Computed values

[optB88-vdW//rev-vdW-DF2] surface reaction Mo(CH3)F5* + H* ⟶ MoF5* + CH4* on the Mo(111) slab (remark: this method puts whole depositions too far uphill): reaction energy (each species adsorbed separately) = -0.57 eV